DFT results

Q: What does DFT-LDA give for a free-standing 2D crystal of monoclinic Sn2Ti2ZrS10 (space group C2/m, #12) (layer count 1)?
A: The directionally averaged hole effective mass (harmonic mean) is 0.303 mₑ.

Task: estimate the r2SCAN+D3(BJ) result for monoclinic SnTiHfSe2S4 (space group Cm, #8).
Answer: directionally averaged hole effective mass (harmonic mean) 0.492 mₑ and mixing enthalpy with respect to Cm HfTiSnS6 and Cm HfTiSnSe6 -16.20 meV per atom